DFT results

| Formula | Space group | Case | Theory | Bader charge of the Gd atom (defect charge 0) [e] |
|---|---|---|---|---|
| ordered Sc₀.₁₂₅Al₀.₈₇₅N | Cm, No. 8 | gadolinium dopant on an aluminum site, ordered alloy, Wyckoff position 2a, coordinated by 4 N at an average distance of 1.91 Å | DFT (r2SCAN) | 1.87 |